Calculated properties

melt-quenched amorphous InGaZnO$_4$ (quench rate 3 K/ps), O atom (bonded to 2 In and 1 Zn at 1.95 to 2.09 Å), quenched sample no. 2, free of defects by HSE06 on r2SCAN geometries (remark: such values missed their lab check; a learned potential made the glass) → ¹⁷O NMR quadrupolar coupling parameter C_Q 4.99 MHz
amorphous indium gallium zinc oxide with an atomic ratio of In:Ga:Zn = 3:1:1, O atom (bonded to 2 In and 1 Zn; 3.16 Å from the defect) at interstitial H (charge +1; as a hydroxyl; nearest metals In at 2.4 Å, In at 2.5 Å, In at 2.6 Å, Ga at 3.1 Å and In at 3.1 Å) by LAK on r2SCAN geometries (remark: such values missed their lab check; a learned potential made the glass) → ¹⁷O NMR quadrupolar coupling parameter C_Q 3.97 MHz